Calculated properties

When a (110)-oriented surface of GaCuOS in P21/c, #14 (8.9-Å-thick slab) is calculated with r²SCAN, the surface energy is 0.39 J/m².